DFT-HSE06 run on CrMn2Ga (Fm-3m) (remark: doubtful) finished: total magnetic moment per atom = 1.08 μ_B/atom
HSE06+D3(BJ) run on CdGa2O6Si (P-3m1) finished: computed electronic band gap = 2.09 eV
PET-OMAD-S (machine-learned potential) run on BaCaSe2 (P4/mmm) finished: incompressibility = 45 GPa
DFT-r2SCAN run on GaB4P4Sb (Imm2) finished: D(E) averaged from about 0.2 eV below to about 0.2 eV above EF = 0.021 states/eV per atom
DFT-r2SCAN run on Au3PdTi2 (P4mm) finished: D(E) averaged from about 0.2 eV below to about 0.2 eV above EF = 0.525 states/eV per atom
DFT-PBEsol run on CdF4Tl2 (I4/mmm) (remark: doubtful) finished: hole conductivity effective mass (directional harmonic mean) = 1.578 m_e
DFT (LDA) run on 1T-PtTe2, under uniaxial strain of +0.5% in the [11-20] direction finished: D(E) averaged from about 0.2 eV below to about 0.2 eV above EF = 0.426 states/eV per atom, average vF = 6.014 10⁵ m/s, strain energy Es = 0.154 meV/atom, axial stress under uniaxial loading (tensile positive) = 0.508 GPa
DFT-PBEsol run on CN2Ti4 (I4/mmm) (remark: without LO-TO splitting) finished: highest optical phonon frequency at Γ = 730 cm^-1